transition-state theory on optB88-vdW//r²SCAN+rVV10 run on non-crystalline Si3N4 with 4.3 surface NH2 and 4.3 surface NH per square nanometer, reaction N-H* + MoCl5 → N-MoCl4* + HCl at a full inhibitor layer of hexafluoroacetylacetone (enol) (bound by Hhfac + NH2* → C5HO2F6* + NH3; 1.7 per nm²), less one molecule per cell,, surface cell area 1.16 nm², p = 10 Pa (remark: not checked against measurements; its edge-sharing tetrahedra may be unusually reactive; one patch of a glass that a learned potential made; the slab has a lower form; with estimated vibrations) finished: Arrhenius parameter E_a for the rate constant from the adsorbed state at 400 °C = 1.10 eV, log10 of the surface reaction rate constant relative to the adsorbed state, k in s⁻¹, T = 400 °C = 5.0, log10 k_r (reverse reaction, k_r in s⁻¹) at 400 °C = 10.4, log10 of the reactive sticking probability at 400 °C = -3.1
transition-state theory on r²SCAN+rVV10 run on methylated a-SiO2 (SiOCH model) with 2.8 Si-CH3 and 1.4 OH per nm², reaction O-H* + Ru(EtCp)2 → O-Ru(EtCp)* + EtCpH (Ru(EtCp)2 = bis(ethylcyclopentadienyl)ruthenium) at a full inhibitor layer of (diethylamino)trimethylsilane (bound by SiMe3(NEt2) + H* → SiC3H9* + C4H11N; 0.7 per nm²), surface cell area 1.45 nm², p = 10 Pa (remark: not checked against measurements; one patch of a glass that a learned potential made; the slab may have a lower form; with estimated vibrations) finished: Arrhenius parameter E_a for the rate constant from the adsorbed state at 250 °C = 2.42 eV, log10(ν / s⁻¹) of the reaction out of the adsorbed state at 250 °C = 13.2, log10 of the surface reaction rate constant relative to the adsorbed state, k in s⁻¹, T = 250 °C = -10.1, log10 k_r (reverse reaction, k_r in s⁻¹) at 250 °C = 7.1, k_B T² d ln k_des/dT for the gaseous product at 250 °C = 1.30 eV, log10 of the pre-exponential factor for product desorption in s⁻¹ at 250 °C = 19.2
transition-state theory on HSE06-D3(BJ)//r²SCAN+rVV10 run on bare noncrystalline HfO2, reaction Hf(NEtMe)4 → Hf(NEtMe)3* + NEtMe* (Hf(NEtMe)4 = tetrakis(ethylmethylamido)hafnium), surface cell area 1.19 nm², p = 10 Pa (remark: r2SCAN+rVV10 missed its lab check on sticking probabilities; crowded by its periodic images; one patch of a glass that a learned potential made; the adsorbed molecule has a nearly broken bond) finished: Arrhenius parameter E_a for the rate constant from the adsorbed state at 250 °C = 0.40 eV, log10 of the surface reaction rate constant relative to the adsorbed state, k in s⁻¹, T = 250 °C = 8.2
transition-state theory on optB88-vdW//r²SCAN+rVV10 run on bare Ru(0001) surface, reaction Hf(NMe2)4 → C8H23HfN4* + H* (by C-H scission; Hf(NMe2)4 = tetrakis(dimethylamido)hafnium) at a full inhibitor layer of ethanethiol (bound by EtSH → C2H5S* + ½ H2; 6.3 per nm²), surface cell area 1.57 nm², p = 10 Pa (remark: not checked against measurements; with estimated vibrations) finished: Arrhenius parameter E_a for the rate constant from the adsorbed state at 250 °C = 2.60 eV, log10 of the surface reaction rate constant relative to the adsorbed state, k in s⁻¹, T = 250 °C = -16.5, log10 of the reactive sticking probability at 250 °C = -29.2
transition-state theory on ωB97M-V//r²SCAN+rVV10 run on amorphous TiO2 surface with an OH density of 4.1 nm⁻², reaction O-H* + HfCl4 → O-HfCl3* + HCl at a full inhibitor layer of pyridine (bound by pyridine + H* → C5H6N*; 1.4 per nm²), surface cell area 1.46 nm², p = 10 Pa (remark: not checked against measurements; from a constrained structure, not a true saddle; includes a rearrangement of the surface; one patch of a glass that a learned potential made; the reference layer relaxed to a lower form; with estimated vibrations) finished: Arrhenius parameter E_a for the rate constant from the adsorbed state at 250 °C = 0.57 eV, log10 of the surface reaction rate constant relative to the adsorbed state, k in s⁻¹, T = 250 °C = 7.6, log10 of the reactive sticking probability at 250 °C = 0.0
transition-state theory on optB88-vdW//r²SCAN+rVV10 run on bare W(110) surface, reaction C5H7O2* + NH3 → Hacac + NH2* at a full inhibitor layer of acetylacetone (enol) (bound by Hacac → C5H7O2* + ½ H2; 2.7 per nm²), surface cell area 1.48 nm², p = 10 Pa (remark: r2SCAN+rVV10 missed its lab check on layers' densities and losses) finished: Arrhenius parameter E_a for the rate constant from the adsorbed state at 250 °C = 0.77 eV, log10 of the surface reaction rate constant relative to the adsorbed state, k in s⁻¹, T = 250 °C = 5.4, log10 k_r (reverse reaction, k_r in s⁻¹) at 250 °C = 10.4, k_B T² d ln k_des/dT for the gaseous product at 250 °C = 1.44 eV, log10[k_des(product) (s⁻¹)] at 250 °C = 6.2, log10 of the reactive sticking probability at 250 °C = -13.4
transition-state theory on rev-vdW-DF2//r²SCAN+rVV10 run on TiN(100) (clean surface), reaction Ru(EtCp)2 → C14H17Ru* + H* (by C-H scission, on the surface's metal atoms; Ru(EtCp)2 = bis(ethylcyclopentadienyl)ruthenium) at a full inhibitor layer of thiophene (bound by thiophene → C4H3S* + ½ H2; 3.9 per nm²), less one molecule per cell,, surface cell area 1.78 nm², p = 10 Pa (remark: not checked against measurements; from a constrained structure, not a true saddle; with estimated vibrations) finished: Arrhenius parameter E_a for the rate constant from the adsorbed state at 250 °C = 1.07 eV, log10 of the surface reaction rate constant relative to the adsorbed state, k in s⁻¹, T = 250 °C = 3.2, log10 of the reactive sticking probability at 250 °C = -8.3
transition-state theory on rev-vdW-DF2//r²SCAN+rVV10 run on bare Mo(110) surface, reaction Hf(NMe2)4 → C8H23HfN4* + H* (by C-H scission; Hf(NMe2)4 = tetrakis(dimethylamido)hafnium) at a full inhibitor layer of trimethoxy(propyl)silane (bound by Si(nPr)(OMe)3 → SiC5H13O2* + CH2O* + ½ H2; 2.0 per nm²), less one molecule per cell,, surface cell area 1.54 nm², p = 10 Pa (remark: not checked against measurements; with estimated vibrations) finished: Arrhenius parameter E_a for the rate constant from the adsorbed state at 250 °C = 0.28 eV, log10 of the surface reaction rate constant relative to the adsorbed state, k in s⁻¹, T = 250 °C = 10.4, log10 k_r (reverse reaction, k_r in s⁻¹) at 250 °C = 2.9, log10 of the reactive sticking probability at 250 °C = -6.1
transition-state theory on rev-vdW-DF2//r²SCAN+rVV10 run on Si(110) surface with each topmost Si atom capped by one hydrogen atom, reaction Si-H* + aniline → Si-NHPh* + H2, surface cell area 1.25 nm², p = 10 Pa (remark: this method missed its lab check on sticking probabilities; with estimated vibrations) finished: Arrhenius parameter E_a for the rate constant from the adsorbed state at 250 °C = 1.99 eV, log10 of the surface reaction rate constant relative to the adsorbed state, k in s⁻¹, T = 250 °C = -7.7, log10 k_r (reverse reaction, k_r in s⁻¹) at 250 °C = -7.1, log10 of the reactive sticking probability at 250 °C = -20.7
transition-state theory on r²SCAN+rVV10 run on bare Cu(111) surface, reaction RuO4 → RuO3* + O* at a full inhibitor layer of trichloro(propyl)silane (bound by Si(nPr)Cl3 → SiC3H7Cl2* + Cl*; 2.0 per nm²), less one molecule per cell,, surface cell area 1.48 nm², p = 10 Pa (remark: not checked against measurements; the inhibitors move aside, over an unknown barrier; with estimated vibrations) finished: Arrhenius parameter E_a for the rate constant from the adsorbed state at 250 °C = 0.73 eV, log10(ν / s⁻¹) of the reaction out of the adsorbed state at 250 °C = 13.2, log10 of the surface reaction rate constant relative to the adsorbed state, k in s⁻¹, T = 250 °C = 6.2, log10 k_r (reverse reaction, k_r in s⁻¹) at 250 °C = 11.0, log10 of the one-way (forward) rate per site in s⁻¹ at 250 °C, with no reverse reaction = 4.2
transition-state theory on ωB97M-V//r²SCAN+rVV10 run on amorphous Al2O3 surface with an OH density of 7.2 nm⁻², reaction O-H* + Hf(MeCp)2Me2 → O-Hf(MeCp)2Me* + CH4 (Hf(MeCp)2Me2 = dimethylbis(methylcyclopentadienyl)hafnium), surface cell area 2.22 nm², p = 10 Pa (remark: r2SCAN+rVV10 missed its lab check on sticking probabilities; includes a surface proton's move; one patch of a glass that a learned potential made; the slab has a lower form) finished: Arrhenius parameter E_a for the rate constant from the adsorbed state at 250 °C = 0.35 eV, log10 of the surface reaction rate constant relative to the adsorbed state, k in s⁻¹, T = 250 °C = 7.7